First-principles data

Within HSE, the In3Sn (100) surface (space group I4/mmm) (7.0 Å slab) (remark: doubtful) is found to have a near-Fermi-level density of states (DOS, window half-width ≈ 0.2 eV) of 0.522 states/eV per atom. the Ag6Cu (11-20) surface (space group R-3) (11.2 Å slab) was studied in r²SCAN+rVV10, where its near-Fermi-level density of states (DOS, window half-width ≈ 0.2 eV) equals 0.295 states/eV per atom. RhTa (space group P4/nmm) was studied in r²SCAN, where its near-Fermi-level density of states (DOS, window half-width ≈ 0.2 eV) equals 0.844 states/eV per atom. Within vdW-DF2, the AsS2Y3 (10-10) surface (space group P-3m1) (6.8 Å slab) is found to have a near-Fermi-level density of states (DOS, window half-width ≈ 0.2 eV) of 0.540 states/eV per atom. Within vdW-DF-cx, the PtSrZn (100) surface (space group P4/nmm) (10.8 Å slab) is found to have a near-Fermi-level density of states (DOS, window half-width ≈ 0.2 eV) of 0.377 states/eV per atom. Pd5Se (space group C2/m) was studied in vdW-DF2, where its near-Fermi-level density of states (DOS, window half-width ≈ 0.2 eV) equals 0.766 states/eV per atom. Within HSE, the (10-10) surface of CaNi2 (space group P63/mmc) (8.6 Å film) is found to have a near-Fermi-level density of states (DOS, window half-width ≈ 0.2 eV) of 0.583 states/eV per atom. The (10-10) surface of Y3Pd2Sn3 (space group P-62m) (6.5 Å film) was studied in r²SCAN (remark: doubtful), where its near-Fermi-level density of states (DOS, window half-width ≈ 0.2 eV) equals 0.714 states/eV per atom. Within HSE, CPSc3 (space group Cmcm) is found to have a near-Fermi-level density of states (DOS, window half-width ≈ 0.2 eV) of 0.508 states/eV per atom. the TeY5 (110) surface (space group P4/mmm) (10.7 Å slab) was studied in r²SCAN, where its near-Fermi-level density of states (DOS, window half-width ≈ 0.2 eV) equals 1.425 states/eV per atom. the In2La3Zn (110) surface (space group P4/mmm) (5.3 Å slab) was studied in r²SCAN+SOC (remark: doubtful), where its near-Fermi-level density of states (DOS, window half-width ≈ 0.2 eV) equals 0.918 states/eV per atom. Within HSE, MgSr2Zn (space group R3m) is found to have a near-Fermi-level density of states (DOS, window half-width ≈ 0.2 eV) of 0.852 states/eV per atom and a ⟨vF⟩ of 5.096 10⁵ m/s. the SSc2 (110) surface (space group P4/nmm) (10.2 Å slab) was studied in r²SCAN, where its near-Fermi-level density of states (DOS, window half-width ≈ 0.2 eV) equals 0.738 states/eV per atom. the AsGeNb (100) surface (space group P4/nmm) (7.1 Å slab) was studied in DFT-LDA, where its near-Fermi-level density of states (DOS, window half-width ≈ 0.2 eV) equals 0.636 states/eV per atom. Within r²SCAN, Ce2In (space group P63/mmc) is found to have a near-Fermi-level density of states (DOS, window half-width ≈ 0.2 eV) of 1.496 states/eV per atom, a spin polarization near EF of 70.88 % and a highest spin moment of any atom of 1.298 μ_B. Within r²SCAN, the Ag3CaSr2 (11-20) surface (space group P-3m1) (8.0 Å slab) is found to have a near-Fermi-level density of states (DOS, window half-width ≈ 0.2 eV) of 0.715 states/eV per atom. BaGe2Ru2 (space group Fddd) was studied in r²SCAN+SOC, where its near-Fermi-level density of states (DOS, window half-width ≈ 0.2 eV) equals 0.272 states/eV per atom. the BaP2Pd8 (001) surface (space group C2/m) (22.5 Å slab) was studied in r²SCAN, where its near-Fermi-level density of states (DOS, window half-width ≈ 0.2 eV) equals 0.358 states/eV per atom. The (010) surface of ZrCuSn (space group Pnma) (4.3 Å film) was studied in DFT-LDA, where its near-Fermi-level density of states (DOS, window half-width ≈ 0.2 eV) equals 0.792 states/eV per atom. the B6Nb2Sc (10-10) surface (space group P6/mmm) (13.9 Å slab) was studied in GGA-PBEsol, where its near-Fermi-level density of states (DOS, window half-width ≈ 0.2 eV) equals 0.220 states/eV per atom. Within HSE, CuGeHf2 (space group P2_1/m) is found to have a near-Fermi-level density of states (DOS, window half-width ≈ 0.2 eV) of 0.576 states/eV per atom. the Ag3Pt2 (001) surface (space group I4/mmm) (10.3 Å slab) was studied in r²SCAN+SOC, where its near-Fermi-level density of states (DOS, window half-width ≈ 0.2 eV) equals 0.542 states/eV per atom. Within GAM, the CTaTiZn (11-20) surface (space group R3m) (7.7 Å slab) is found to have a near-Fermi-level density of states (DOS, window half-width ≈ 0.2 eV) of 0.676 states/eV per atom. Within GGA-PBEsol, the NiYZn3 (010) surface (space group P2_1/m) (8.0 Å slab) is found to have a near-Fermi-level density of states (DOS, window half-width ≈ 0.2 eV) of 0.589 states/eV per atom. the C2CuGaNb4 (11-20) surface (space group P-6m2) (6.2 Å slab) was studied in GGA-PBEsol, where its near-Fermi-level density of states (DOS, window half-width ≈ 0.2 eV) equals 0.618 states/eV per atom. the anti-post-perovskite NPV3 (110) surface (11.7 Å slab) was studied in HISS, where its near-Fermi-level density of states (DOS, window half-width ≈ 0.2 eV) equals 0.419 states/eV per atom. Within r²SCAN+SOC, the (110) surface of Zr2PdGa (space group P4/mmm) (4.3 Å film) is found to have a near-Fermi-level density of states (DOS, window half-width ≈ 0.2 eV) of 1.383 states/eV per atom. A (110) film of MoCr (about 10 Å thick, with Fe for the outermost Cr) was studied in v2-sregTM, where its near-Fermi-level density of states (DOS, window half-width ≈ 0.2 eV) equals 0.931 states/eV per atom and its spin polarization near EF equals 6.48 %. Within DFT-LDA, the Ge2NiY (100) surface (space group Cmcm) (10.1 Å slab) is found to have a near-Fermi-level density of states (DOS, window half-width ≈ 0.2 eV) of 0.595 states/eV per atom. Within r²SCAN+SOC, the Ga3V (100) surface (space group I4/mmm) (3.7 Å slab) is found to have a near-Fermi-level density of states (DOS, window half-width ≈ 0.2 eV) of 0.674 states/eV per atom, a highest spin moment of any atom of 2.402 μ_B and a magnitude of the largest atomic orbital magnetic moment of 0.046 μ_B. The (101) surface of IrIn2 (space group I4/mcm) (8.5 Å film) was studied in r²SCAN+rVV10, where its near-Fermi-level density of states (DOS, window half-width ≈ 0.2 eV) equals 0.581 states/eV per atom. Cu8Si (space group I4/mmm) was studied in HSE12, where its near-Fermi-level density of states (DOS, window half-width ≈ 0.2 eV) equals 0.197 states/eV per atom.